DFT results

film of Cu(111) on ScPt$_{3}$(111), fit 3 by r²SCAN+rVV10 → interface separation energy 3.60 J/m^2, shortest interfacial contact distance 2.46 Å, contact potential difference (CPD) 0.161 eV
film of Pd$_{4}$Se(001) on NdSb(100) by r²SCAN+rVV10 → interface separation energy 2.39 J/m^2, shortest interfacial contact distance 2.53 Å, contact potential difference (CPD) 0.771 eV